| crystal | space group | system | theory | remark | result |
|---|---|---|---|---|---|
| FeCo2Pb intermetallic | Fm-3m | - | PET-OMat-S (machine-learned potential) | - | volume 14.2 Å³ per atom |
| ordered InGa0.5Al0.5Sb0.5As2.5 | Cm | +4.5% axial strain in the [001] direction | SevenNet-0 (machine-learned potential) | - | energy relative to the unstrained cell 6.347 meV/atom; uniaxial stress, positive in tension 1.647 GPa |
| Os2B3 | P63/mmc | - | r2SCAN | - | density of states within about 0.2 eV of the Fermi level 0.145 states/eV per atom |
| CoN (cobalt mononitride) | F-43m | at 6 gigapascals | PBEsol | without LO-TO splitting | highest zone-center phonon frequency 664 cm⁻¹ |
| ScInGaAl intermetallic | Pmmm | - | HSE06 | - | density of states within about 0.2 eV of the Fermi level 0.379 states/eV per atom; shear modulus (Hill average) 40.62 GPa; Young's modulus (Hill average) 103.5 GPa; Poisson's ratio (Hill average) 0.274; longitudinal speed of sound in a polycrystal 4.820 km/s; transverse speed of sound in a polycrystal 2.689 km/s |
| Zr2RuZn2 intermetallic | I4/mmm | - | PET-OMat-S (machine-learned potential) | - | volume 17.7 Å³ per atom |
| ordered Hg0.8Zn0.2S | I-4m2 | +0.5% axial strain in the [100] direction | r2SCAN | without LO-TO splitting | highest zone-center phonon frequency 281 cm⁻¹ |
| beryllium cadmium selenide BeCdSe2 | P-4m2 | - | PBEsol on HSE06 bands+SOC | - | hole mobility at 300 K (in the basal plane) 118.2 cm²/(V s); hole mobility at 300 K (along c) 86.05 cm²/(V s); hole mobility at 300 K (in the strained plane, on average) 118.2 cm²/(V s); hole mobility at 300 K (normal to the strained plane) 86.05 cm²/(V s) |